Computed values

Task: estimate the RPBE//r2SCAN+rVV10 result for the removal of one surface atom as RuO4(g) on O-covered Ru(10$\bar{1}$0) at a coverage of 17.4 O atoms/nm², starting from the clean surface (0.92 nm² cell) (remark: not checked against measurements; a rebuilt layer, which a real surface needn't reach; an upper bound; r2SCAN+rVV10's magnetism here may be an artefact).
Answer: ΔE$_{rem}$ (minimum over sites found, any ligands supplied by the surface) 2.99 eV

Task: estimate the ωB97M-V//r2SCAN+rVV10 result for the etch step (*Ge)(*GeCl)(*Si)SiCl + HCl(g) → (*Ge)(*GeCl)SiCl2 + *SiH (HCl breaking the Si-Si back bond) on Si$_{0.5}$Ge$_{0.5}$(100)(2×1) with one Cl per dimer atom (1.22 nm² cell) (remark: r2SCAN+rVV10 missed its lab check on barriers; one random arrangement of the alloy).
Answer: activation barrier relative to the adsorbed state 1.80 eV, transition-state energy relative to the separated reactants 1.64 eV, reverse activation barrier, E$_{a}$,rev 1.84 eV and effective barrier, defined as the largest rise from any state to a later state 1.80 eV